With DFT-r2SCAN, we obtain for Sc6CsSe8 (P2/m) a density of 4.39 g cm⁻³, an E_hull (compound itself excluded from the hull) of 28 meV/atom, a cohesion energy of 4.89 eV atom⁻¹ and a DOS at EF of 0.34 per eV per atom.

With DFT-PBEsol, we obtain for SrCaY8Th2C15 (P2/m) a density of 5.59 g cm⁻³, an E_hull (compound itself excluded from the hull) of 61 meV/atom and a DOS at EF of 0.39 per eV per atom.

When VO2 (P21/c) is measured, the density is 4.65 g/cm³ (monoclinic, X-ray density). Calculations on VO2(M1) (P21/c) with r2SCAN+U yield a density of 4.66 g cm⁻³ and an E_hull (compound itself excluded from the hull) of -17 meV/atom.

With r2SCANh, we obtain for PbGe53 (F-43m) a density of 5.45 g cm⁻³ and an E_hull (compound itself excluded from the hull) of 17 meV/atom.

With r2SCAN+rVV10, we obtain for ZrRb2Sb2Te6 (C2/m) a density of 5.03 g cm⁻³, an E_hull (compound itself excluded from the hull) of -7 meV/atom and a cohesion energy of 3.30 eV atom⁻¹.

Measurements on VO (Fm-3m) find a cohesive energy of 1195 kJ/mol (heats of formation). Measurements on VO (cubic, defect NaCl type, Fm-3m) find a density of 5.76 g/cm³. Calculations on VO (Pmmn) with DFT-r2SCAN yield a density of 5.72 g cm⁻³, an E_hull (compound itself excluded from the hull) of 35 meV/atom and a cohesion energy of 5.98 eV atom⁻¹.

With DFT-r2SCAN, we obtain for V4Ba7KO16TeI (Cm) a density of 4.53 g cm⁻³ and a cohesion energy of 5.67 eV atom⁻¹.

Calculations on Nb3La3O11 (Pnnn) with DFT-r2SCAN yield a density of 6.48 g cm⁻³, an E_hull (compound itself excluded from the hull) of 83 meV/atom and a cohesion energy of 6.96 eV atom⁻¹.

Calculations on Zn3BeO4 (I-42m) with DFT-r2SCAN yield a density of 5.42 g cm⁻³, an E_hull (compound itself excluded from the hull) of 39 meV/atom and a cohesion energy of 4.38 eV atom⁻¹.

With r2SCAN+U, we obtain for Mn3NiGe4O16 (Immm) a density of 5.78 g cm⁻³ and an E_hull (compound itself excluded from the hull) of 50 meV/atom.

With DFT-r2SCAN, we obtain for TiAu2 (I4/mmm) a density of 14.48 g cm⁻³, an E_hull (compound itself excluded from the hull) of -61 meV/atom, a cohesion energy of 4.30 eV atom⁻¹ and a DOS at EF of 0.41 per eV per atom.

With DFT-r2SCAN, we obtain for Hf8ON2 (C2/m) a density of 13.28 g cm⁻³, an E_hull (compound itself excluded from the hull) of 31 meV/atom, a cohesion energy of 7.02 eV atom⁻¹ and a DOS at EF of 0.43 per eV per atom.

With r2SCAN+rVV10, we obtain for Gd2W4O15 (P21/c) a density of 6.40 g cm⁻³, an E_hull (compound itself excluded from the hull) of 47 meV/atom and a cohesion energy of 6.76 eV atom⁻¹.

Experimentally, Co3B (Pnma) has a density of 8.131 g/cm³ (X-ray). Calculations on Co3B (I4/mcm) with DFT-r2SCAN yield a density of 8.32 g cm⁻³, an E_hull (compound itself excluded from the hull) of 77 meV/atom, a cohesion energy of 5.16 eV atom⁻¹ and a DOS at EF of 0.84 per eV per atom.

Calculations on Th3Y4CsAs6Te2 (R-3m) with DFT-r2SCAN yield a density of 6.81 g cm⁻³, an E_hull (compound itself excluded from the hull) of 28 meV/atom, a cohesion energy of 5.22 eV atom⁻¹ and a DOS at EF of 0.33 per eV per atom.

Calculations on Hg6SiSe8 (P-42m) with r2SCAN+rVV10 yield a density of 7.32 g cm⁻³, an E_hull (compound itself excluded from the hull) of 27 meV/atom and a cohesion energy of 2.34 eV atom⁻¹.

Calculations on NiBi3Ge2Sb3O18 (P321) with DFT-r2SCAN yield a density of 7.24 g cm⁻³, an E_hull (compound itself excluded from the hull) of 10 meV/atom and a cohesion energy of 4.39 eV atom⁻¹.

Calculations on Zn4Ni3Ta3Cs6As10 (P-4m2) with r2SCAN+rVV10 yield a density of 5.99 g cm⁻³, an E_hull (compound itself excluded from the hull) of 41 meV/atom, a cohesion energy of 3.67 eV atom⁻¹ and a DOS at EF of 0.20 per eV per atom.

With DFT-r2SCAN, we obtain for Ni2NdGe2 (I4/mmm) a density of 8.11 g cm⁻³, an E_hull (compound itself excluded from the hull) of -47 meV/atom and a DOS at EF of 0.66 per eV per atom.

Calculations on MgSrSi (Pnma) with DFT-r2SCAN yield a density of 3.07 g cm⁻³, an E_hull (compound itself excluded from the hull) of 13 meV/atom and a cohesion energy of 3.19 eV atom⁻¹.

Calculations on Dy2O4 (C2/m) with DFT-r2SCAN yield a density of 8.44 g cm⁻³ and an E_hull (compound itself excluded from the hull) of -11 meV/atom.

With r2SCAN+rVV10, we obtain for ZnAgF7 (Imma) a density of 4.12 g cm⁻³, an E_hull (compound itself excluded from the hull) of 18 meV/atom and a cohesion energy of 2.61 eV atom⁻¹.

With DFT-r2SCAN, we obtain for Pt2Co3Fe (P4/mmm) a density of 13.60 g cm⁻³, an E_hull (compound itself excluded from the hull) of 72 meV/atom, a cohesion energy of 5.17 eV atom⁻¹ and a DOS at EF of 0.58 per eV per atom.

With DFT-r2SCAN, we obtain for Ti3Mo4PtB8 (Pmmm) a density of 8.19 g cm⁻³, an E_hull (compound itself excluded from the hull) of 38 meV/atom, a cohesion energy of 6.52 eV atom⁻¹ and a DOS at EF of 0.49 per eV per atom.